Computed values

## L10-ordered GaMn, at 6 GPa
PBE results
mean atomic volume: 13.0 A^3/atom

## HfRbCsF6 (P3m1, No. 156)
PBEsol results
mean atomic volume: 18.3 A^3/atom